Calculated properties

GeSi2N4 (R3m), substitutional C impurity at the N site (site 3 of 4), 1 out of 16
functional: PBE
remark: doubtful
substitution energy E_sub: 3.4 eV

Zn5S4Se (Cm), Al substituting for Zn (site 5 of 5), 1 in 15
functional: PBE
length of lattice vector a: 6.779 Å
cell parameter along the b axis: 3.914 Å
c lattice constant: 16.15 Å
avg. dopant–NN distance (4 neighbors): 2.352 Å
relative change in volume per atom: 1.755 %

MoNi (110) surface (P4/mmm), 11.1 Å slab
functional: PBEsol
calculated E_gap: 0.0 eV

Y2ScInF12 (I-42m)
functional: PBEsol
electron effective mass m*: 0.96 m_e